transition-state theory on ωB97M-V//r2SCAN+rVV10 gives the reaction HfCl4 → HfCl3* + Cl* (dissociative adsorption) on bare α-quartz SiO2(0001), closed by siloxane bridges (1.44 nm² cell) (remark: r2SCAN+rVV10 missed its lab check on barriers; a lower path may exist; may be largely strain; the saddle may be that of another motion) a log10 of the rate of crossing the barrier in s⁻¹ (from the gas at 1 Torr, per free site, 100 °C) of -47.9, a log10 of the rate of crossing the barrier in s⁻¹ (from the gas at 1 Torr, per free site, 200 °C) of -37.7, a log10 of the rate of crossing the barrier in s⁻¹ (from the gas at 1 Torr, per free site, 300 °C) of -31.0, a log10 of the rate of crossing the barrier in s⁻¹ (from the gas at 1 Torr, per free site, 400 °C) of -26.2, a log10 of the rate constant of crossing the barrier in s⁻¹ (from the adsorbed state, 100 °C) of -41.6 and a log10 of the rate constant of crossing the barrier in s⁻¹ (from the adsorbed state, 200 °C) of -30.3.
transition-state theory on HSE06-D3(BJ)//r2SCAN+rVV10 with a ωB97M-V cluster correction gives the etch step Cl2(g) → Cl (on the site's neighbour Ge and the site's own Ge) + Cl (on the site's own Ge), with the surface's Ge-Ge parted (the first reaction of Cl2 near the Ge-Si back bond of (*Ge)(*Si)GeCl2; once the site has reacted with 1 Cl2) on Cl-terminated Si0.5Ge0.5(100)-(2×1) with one Cl per dimer atom (at a site with one Ge that starts bonded to Cl at 2.18, Cl at 2.27, Si at 2.44 and Ge at 2.52 Å, 1.22 nm² cell) (remark: r2SCAN+rVV10 missed its lab check on barriers; another bond may react more easily; includes the strain of a crowded layer; one random arrangement of the alloy) a log10 of the rate of crossing the barrier in s⁻¹ (from the gas at 1 Torr, per free site, 25 °C) of -10.7, a log10 of the rate of crossing the barrier in s⁻¹ (from the gas at 1 Torr, per free site, 250 °C) of -5.1, a log10 of the rate of crossing the barrier in s⁻¹ (from the gas at 1 Torr, per free site, 600 °C) of -2.0, a log10 of the rate constant of crossing the barrier in s⁻¹ (from the adsorbed state, 25 °C) of -3.4 and a log10 of the rate constant of crossing the barrier in s⁻¹ (from the adsorbed state, 250 °C) of 3.1.
transition-state theory on r2SCAN+rVV10 gives the etch step (*Si)(*SiH)2SiH + HF(g) → (*Si)(*SiH)2SiF + H2(g) (HF replacing H) on hydrogen-terminated silicon (110) with one Si-H bond per top-layer atom (1.25 nm² cell) (remark: this method missed its lab check on barriers) a log10 of the rate of crossing the barrier in s⁻¹ (from the gas at 1 Torr, per free site, 25 °C) of -16.7, a log10 of the rate of crossing the barrier in s⁻¹ (from the gas at 1 Torr, per free site, 250 °C) of -8.1, a log10 of the rate of crossing the barrier in s⁻¹ (from the gas at 1 Torr, per free site, 600 °C) of -3.4 and a log10 of the rate constant of crossing the barrier in s⁻¹ (from the adsorbed state, 25 °C) of -10.0.
transition-state theory on r2SCAN+rVV10 predicts that the etch step (*Ge)2(*GeH)GeH + HF(g) → (*Ge)(*GeH)GeHF + *GeH (HF breaking the Ge-Ge back bond) on H-terminated Ge(100)-(2×1) (one H per dimer atom) (1.28 nm² cell) (remark: this method missed its lab check on barriers) has a log10 of the rate of crossing the barrier in s⁻¹ (from the gas at 1 Torr, per free site, 25 °C) of -20.4, a log10 of the rate of crossing the barrier in s⁻¹ (from the gas at 1 Torr, per free site, 250 °C) of -10.3, a log10 of the rate of crossing the barrier in s⁻¹ (from the gas at 1 Torr, per free site, 600 °C) of -4.8, a log10 of the rate constant of crossing the barrier in s⁻¹ (from the adsorbed state, 25 °C) of -15.0 and a log10 of the rate constant of crossing the barrier in s⁻¹ (from the adsorbed state, 250 °C) of -3.4.